| compound | symmetry | theory | CIELAB lightness L* | CIELAB a* (+ red, − green) | b* value | C*_ab |
|---|---|---|---|---|---|---|
| Sc6P5S | C2/m | r²SCAN | 69 | -2 | 1 | 3 |
| VRu5Ga4 | P4/mmm | r²SCAN | 76 | 1 | -3 | 4 |
| Hf2Au2Zn15 | R-3m | r²SCAN | 78 | 2 | -1 | 2 |
| Y4BiSb2Se | P2/m | r²SCAN+rVV10 | 67 | -2 | 0.00 | 2 |
| La2Sn | Pnma | r²SCAN | 78 | 1 | 3 | 4 |
| MoPt3Zn2 | P4/mmm | r²SCAN | 83 | -3 | 4 | 5 |
| Rh3Se2 | C2/c | r²SCAN | 80 | -1 | -1 | 1 |
| LaScCu2Ge2 | P-3m1 | r²SCAN | 74 | -5 | 5 | 7 |
| HfPdPtIn | F-43m | r²SCAN | 66 | 11 | -3 | 11 |
| YSc3Ru2 | P4/mmm | r²SCAN | 73 | 0.00 | 1 | 1 |
| ZnIn2Ga8 | P4/mmm | r²SCAN | 94 | 1 | -1 | 2 |
| Ag7In2Ga2 | C2/m | r²SCAN | 88 | 3 | 3 | 4 |
| Cu5AlGe | P4/mmm | r²SCAN | 83 | 7 | 8 | 10 |
| BaGa3 | P63/mmc | r²SCAN | 79 | -1 | 0.00 | 1 |
| Ti4NiRh3 | P4/mmm | r²SCAN | 71 | 5 | -6 | 7 |
| YPt10Bi | Pmmm | r²SCAN | 83 | 0.00 | 3 | 3 |
| BaCaGaGe | Amm2 | r²SCAN | 72 | 1 | 3 | 3 |
| W2MoAl | P42/mmc | r²SCAN | 81 | -2 | 2 | 2 |
| La4Zn2N | C2/m | r²SCAN | 82 | -1 | 10 | 10 |
| Sc2MgBi | P4/mmm | r²SCAN | 78 | 0.00 | 2 | 2 |
| Y3CTe2 | Immm | r²SCAN+rVV10 | 65 | -2 | 1 | 3 |
| SmAu3Al7 | R-3c | r²SCAN | 81 | 0.00 | 1 | 1 |
| AgBiSbS4 | Imma | r²SCAN+rVV10 | 64 | -1 | -7 | 7 |
| 1T-palladium diselenide | - | r²SCAN+rVV10 | 87 | -2 | 0.00 | 2 |